First-principles data

We ran transition-state theory on r2SCAN+rVV10 on the reaction Si-N + HBr → Si-Br + H-N of one molecule with one Si-N bond in amorphous SiOCN with 11 at.% H (Si₄₀O₄₀N₁₈C₁₀H₁₄ model) (single representative site, bond length 1.78 Å, nearest neighbors 1 O, 2 N and 1 C for the attacked Si and 3 Si for the leaving N, Si–N–Si angles of 109° and 126° with the breaking bond) (remark: not checked against measurements; the glass is a bond-switching model; the attacked bond doesn't fully break; no tunnelling or back reaction) and found that its lg A at 900 °C (prefactor A in s⁻¹, incl. ZPVE contribution) is 12.7. We ran transition-state theory on r2SCAN+rVV10 on the reaction Si-O + CH3OH → Si-OCH3 + H-O of one molecule with one Si-O bond in phosphosilicate glass (P/Si molar ratio 0.125, simulated as Si₃₂P₄O₇₄) (attack at Si in 4-fold O coordination, leaving O attached to 1 P and 1 Si with a bond angle of 155°, at one 1.63 Å bond selected for a low-energy TS) (remark: not checked against measurements; the glass is a bond-switching model; rough, as the saddle's unstable mode wasn't resolved; no tunnelling or back reaction) and found that its lg A at 25 °C (prefactor A in s⁻¹, incl. ZPVE contribution) is 13.5, its lg k at 400 °C (rate constant k in s⁻¹, reactant molecule already beside the bond) is 7.7, its log10 of the number of reactions per bond per second at 400 °C when equilibrated with the gas at 1 bar is 1.3, its lg A at 400 °C (prefactor A in s⁻¹, incl. ZPVE contribution) is 13.2, its lg k at 900 °C (rate constant k in s⁻¹, reactant molecule already beside the bond) is 10.0 and its log10 of the number of reactions per bond per second at 900 °C when equilibrated with the gas at 1 bar is 2.3. We ran transition-state theory on r2SCAN+rVV10 on the reaction Si-O + H2S → Si-SH + H-O of one molecule with one Si-O bond in organosilicate glass (SiCOH) with CH2 as a quarter of its bridges (modelled as Si32C16O48H32) (at one 1.63 Å bond picked as typical, with the attacked Si bonded to 4 O, and the leaving O to 2 Si at an angle of 144° to the bond) (remark: not checked against measurements; the glass is a bond-switching model; no tunnelling or back reaction) and found that its lg A at 900 °C (prefactor A in s⁻¹, incl. ZPVE contribution) is 10.0. We ran transition-state theory on r2SCAN+rVV10 on the reaction Ga-O + NH3 → Ga-NH2 + H-O of one molecule with one Ga-O bond in Ga₂O₃ (amorphous) (scission of a representative 2.01 Å bond, with 6 O around the attacked gallium and 3 Ga around the leaving oxygen, whose other bonds lie 112° and 136° from it) (remark: not checked against measurements; a learned potential made the glass; other bonds change too; rough, as the saddle's unstable mode wasn't resolved; a higher saddle may lie on the way; no tunnelling or back reaction) and found that its lg A at 25 °C (prefactor A in s⁻¹, incl. ZPVE contribution) is 14.4, its lg A at 400 °C (prefactor A in s⁻¹, incl. ZPVE contribution) is 13.5 and its lg A at 900 °C (prefactor A in s⁻¹, incl. ZPVE contribution) is 13.3. When the reaction Zr-O + CH3OH → Zr-OCH3 + H-O of one molecule with one Zr-O bond in ZrO₂ (amorphous) (one bond selected for low ETS, r = 2.02 Å, CN(attacked Zr) = 6 O, CN(leaving O) = 3 Zr, θ(Zr–O–Zr) = 130° and 132° relative to the bond) is calculated with transition-state theory on r2SCAN+rVV10 (remark: not checked against measurements; a learned potential made the glass; other bonds change too; the attacked bond doesn't fully break; no tunnelling or back reaction), the lg A at 25 °C (prefactor A in s⁻¹, incl. ZPVE contribution) is 14.5, the lg A at 400 °C (prefactor A in s⁻¹, incl. ZPVE contribution) is 13.6 and the lg A at 900 °C (prefactor A in s⁻¹, incl. ZPVE contribution) is 13.4. When the reaction Ge-Se + NH3 → Ge-NH2 + H-Se of one molecule with one Ge-Se bond in GeSe (amorphous) (attack on the Ge of an GeSe2 unit at one 2.5 Å bond chosen for a low saddle point, leaving Se shared by 2 Ge with a bridging angle of 93°) is calculated with transition-state theory on r2SCAN+rVV10 (remark: not checked against measurements; a learned potential made the glass; the attacked bond doesn't fully break; no tunnelling or back reaction), the lg A at 900 °C (prefactor A in s⁻¹, incl. ZPVE contribution) is 13.9. When the reaction Si-O + CH3OH → Si-OCH3 + H-O of one molecule with one Si-O bond in amorphous SiO₂ containing one OH for every six silicon atoms (simulated as Si₃₆O₇₅H₆) (one representative site, d(Si–O) = 1.62 Å, ∠Si–O–Si = 128°, attacked Si bound to 4 O, leaving O to 2 Si) is calculated with transition-state theory on r2SCAN+rVV10 (remark: not checked against measurements; the glass is a bond-switching model; the highest of 2 saddles; rough, as the saddle's unstable mode wasn't resolved; a higher saddle may lie on the way; no tunnelling or back reaction), the lg A at 25 °C (prefactor A in s⁻¹, incl. ZPVE contribution) is 13.7, the lg k at 400 °C (rate constant k in s⁻¹, reactant molecule already beside the bond) is 0.7, the log10 of the number of reactions per bond per second at 400 °C when equilibrated with the gas at 1 bar is -8.4, the lg A at 400 °C (prefactor A in s⁻¹, incl. ZPVE contribution) is 13.3, the lg k at 900 °C (rate constant k in s⁻¹, reactant molecule already beside the bond) is 5.9 and the log10 of the number of reactions per bond per second at 900 °C when equilibrated with the gas at 1 bar is -3.2. We ran transition-state theory on r2SCAN+rVV10 on the reaction Hf-O + NH3 → Hf-NH2 + H-O of one molecule with one Hf-O bond in HfAl₂O₅ (amorphous) (one representative bond of length 2 Å between the attacked Hf (bound to 7 O) and the departing O (bound to 1 Al and 2 Hf, at 103° and 121° to the bond)) (remark: not checked against measurements; a learned potential made the glass; other bonds change too; the attacked bond doesn't fully break; no tunnelling or back reaction) and found that its lg A at 25 °C (prefactor A in s⁻¹, incl. ZPVE contribution) is 15.2, its lg A at 400 °C (prefactor A in s⁻¹, incl. ZPVE contribution) is 13.9 and its lg A at 900 °C (prefactor A in s⁻¹, incl. ZPVE contribution) is 13.5. When the reaction Si-N + H2 → Si-H + H-N of one molecule with one Si-N bond in Hf₂Si₂O₅N₂ (amorphous) (at one 1.74 Å bond picked as typical, with the attacked Si bonded to 1 O and 3 N, and the leaving N to 2 Si and 1 Hf at angles of 91° and 138° to the bond) is calculated with transition-state theory on r2SCAN+rVV10 (remark: not checked against measurements; a learned potential made the glass; other bonds change too; the attacked bond doesn't fully break; no tunnelling or back reaction), the lg A at 25 °C (prefactor A in s⁻¹, incl. ZPVE contribution) is 12.2, the lg A at 400 °C (prefactor A in s⁻¹, incl. ZPVE contribution) is 12.1 and the lg A at 900 °C (prefactor A in s⁻¹, incl. ZPVE contribution) is 12.0. We ran transition-state theory on r2SCAN+rVV10 on the reaction Si-O + NH3 → Si-NH2 + H-O of one molecule with one Si-O bond in amorphous Zn2SiO4 (at one 1.63 Å bond picked for a low transition state, with the attacked Si bonded to 4 O, and the leaving O to 1 Si and 2 Zn at angles of 112° and 141° to the bond) (remark: not checked against measurements; a learned potential made the glass; other bonds change too; includes the molecule's move from another atom, where it may react more easily; rough, as the saddle's unstable mode wasn't resolved; the attacked bond doesn't fully break; no tunnelling or back reaction) and found that its lg A at 25 °C (prefactor A in s⁻¹, incl. ZPVE contribution) is 14.4, its lg A at 400 °C (prefactor A in s⁻¹, incl. ZPVE contribution) is 13.7 and its lg A at 900 °C (prefactor A in s⁻¹, incl. ZPVE contribution) is 13.5. We ran transition-state theory on r2SCAN+rVV10 on the reaction Si-O + HF → Si-F + H-O of one molecule with one Si-O bond in Na₂Si₂O₅ (amorphous) (one representative site, d(Si–O) = 1.61 Å, ∠Si–O–Si = 162°, attacked Si bound to 4 O, leaving O to 2 Si) (remark: not checked against measurements; a learned potential made the glass; other bonds change too; includes the molecule's move from another atom, where it may react more easily; leaves out any barrier to the bond's final parting; a higher saddle may lie on the way; no tunnelling or back reaction) and found that its lg A at 25 °C (prefactor A in s⁻¹, incl. ZPVE contribution) is 12.9, its lg A at 400 °C (prefactor A in s⁻¹, incl. ZPVE contribution) is 12.6 and its lg A at 900 °C (prefactor A in s⁻¹, incl. ZPVE contribution) is 12.5. We ran transition-state theory on r2SCAN+rVV10 on the reaction Si-O + H2S → Si-SH + H-O of one molecule with one Si-O bond in porous organosilica glass (SiCOH) with Me/Si = 2/3 (simulation cell: Si₂₇C₁₈O₄₅H₅₄) (one representative site, d(Si–O) = 1.61 Å, ∠Si–O–Si = 149°, attacked Si bound to 4 O, leaving O to 2 Si) (remark: not checked against measurements; the glass is a bond-switching model; rough, as the saddle's unstable mode wasn't resolved; no tunnelling or back reaction) and found that its lg A at 900 °C (prefactor A in s⁻¹, incl. ZPVE contribution) is 10.7. We ran transition-state theory on r2SCAN+rVV10 on the reaction Si-O + HBr → Si-Br + H-O of one molecule with one Si-O bond in H-free a-SiO_xC_y with 9 at.% C (cell composition Si₄₂C₁₀O₆₄) (at a typical Si–O–Si linkage of 131°, breaking bond 1.67 Å, target Si bonded to 3 O and 1 C, leaving O to 2 Si) (remark: not checked against measurements; the glass is a bond-switching model; no tunnelling or back reaction) and found that its lg A at 25 °C (prefactor A in s⁻¹, incl. ZPVE contribution) is 10.5, its lg k at 400 °C (rate constant k in s⁻¹, reactant molecule already beside the bond) is -7.8, its log10 of the number of reactions per bond per second at 400 °C when equilibrated with the gas at 1 bar is -11.3, its lg A at 400 °C (prefactor A in s⁻¹, incl. ZPVE contribution) is 11.1, its lg k at 900 °C (rate constant k in s⁻¹, reactant molecule already beside the bond) is 0.5 and its log10 of the number of reactions per bond per second at 900 °C when equilibrated with the gas at 1 bar is -4.5. We ran transition-state theory on r2SCAN+rVV10 on the reaction C-C + HBr → C-Br + H-C of one molecule with one C-C bond in hydrogenated amorphous carbon (a-C:H, 36 at.% H, C₉₆H₅₄ cell) (selected typical bond: 1.58 Å, target C coordination: 2 H and 2 C, leaving C coordination: 1 H and 3 C, angles to the bond at the leaving atom: 101°, 106°, 113°) (remark: not checked against measurements; the glass is a bond-switching model; the highest of 2 saddles; no tunnelling or back reaction) and found that its lg A at 25 °C (prefactor A in s⁻¹, incl. ZPVE contribution) is 14.0, its lg k at 400 °C (rate constant k in s⁻¹, reactant molecule already beside the bond) is 0.6, its log10 of the number of reactions per bond per second at 400 °C when equilibrated with the gas at 1 bar is -13.1, its lg A at 400 °C (prefactor A in s⁻¹, incl. ZPVE contribution) is 13.2, its lg k at 900 °C (rate constant k in s⁻¹, reactant molecule already beside the bond) is 5.8 and its log10 of the number of reactions per bond per second at 900 °C when equilibrated with the gas at 1 bar is -5.2. When the reaction Te-O + H2O → Te-OH + H-O of one molecule with one Te-O bond in TeO₂ (amorphous) (one representative site, d(Te–O) = 1.86 Å, ∠Te–O–Te = 156°, attacked Te bound to 4 O, leaving O to 2 Te) is calculated with transition-state theory on r2SCAN+rVV10 (remark: not checked against measurements; a learned potential made the glass; other bonds change too; no tunnelling or back reaction), the lg A at 25 °C (prefactor A in s⁻¹, incl. ZPVE contribution) is 13.1, the lg k at 400 °C (rate constant k in s⁻¹, reactant molecule already beside the bond) is 0.3, the log10 of the number of reactions per bond per second at 400 °C when equilibrated with the gas at 1 bar is -5.4, the lg A at 400 °C (prefactor A in s⁻¹, incl. ZPVE contribution) is 13.0, the lg k at 900 °C (rate constant k in s⁻¹, reactant molecule already beside the bond) is 5.7 and the log10 of the number of reactions per bond per second at 900 °C when equilibrated with the gas at 1 bar is -1.0. We ran transition-state theory on r2SCAN+rVV10 on the reaction Si-O + H2 → Si-H + H-O of one molecule with one Si-O bond in amorphous SiOₓ with x = 1.5 (modelled as Si44O66) (at one 1.65 Å bond picked for a low product, with the attacked Si bonded to 2 O and 2 Si, and the leaving O to 2 Si at an angle of 153° to the bond) (remark: not checked against measurements; the glass is a bond-switching model; no tunnelling or back reaction) and found that its lg A at 900 °C (prefactor A in s⁻¹, incl. ZPVE contribution) is 11.7.